YMo₀.₇₅Mn₀.₂₅B₄ [Pbam], random alloy
functional: DFT-r2SCAN
alloy mixing energy E_mix: 19.2 meV atom⁻¹
Ω (regular solution model): 0.614 eV per shared site
density: 5.82 g/cm^3
excess volume relative to Vegard's law: 0.0 %

Al₂GaN₃ [Cm], N_Ga, 2a (0, 0, 0)
functional: DD-RSH-CAM
E(+/2+) - E_VBM: 1.49 eV
E_CBM - E(+/2+): 3.92 eV
E(0/+) - E_VBM: 2.73 eV
E_CBM - E(0/+): 2.69 eV
E(-/0) - E_VBM: 3.33 eV
E_CBM - E(-/0): 2.08 eV

As₃Be₂PSn₂ [C2], O_P, Δμ at the growth limit of lowest defect ΔHf
functional: r2SCAN with HSE06 band edges
remark: further charges may be stable
defect formation energy E^f for a mid-gap Fermi level: 3.07 eV

D022 niobium trialuminide [I4/mmm], (101) surface, top layer half a plane of Al, then Al and Nb
functional: DFT-r2SCAN
vacuum work function: 4.4 eV